Computed values

[EAM (force field)] tetragonal FeCo2Pt [I-4m2, no. 119], (100) surface plane, slab thickness = 5.4 Å: surface energy = 2.40 J/m2
[r2SCAN] La4BiAs2Te [P-1]: volume = 32.5 Å³/atom
[MACE-MPA-0 (machine-learned potential)] rhombohedral TiV2C2 [R-3m, no. 166], (11-20) surface plane, slab thickness = 7.3 Å: surface energy = 2.91 J/m2
[BEEF-vdW] monoclinic In2Al5P2As5 [Cm, no. 8], lead-for-indium substitution (next to 4 As), 1-in-6 replacement: substitution energy = 1.38 eV